compound; symmetry; case; method; result
Ag1 Dy1 Te2; P-42₁m; (1 0 0) surface plane, 3.5 Å film; DFT-r2SCAN; electron affinity 5.24 eV
MgSc4PtCu2; R-3m; (10-10) surface, 4.0 Å film; DFT-HSE06; work function 3.12 eV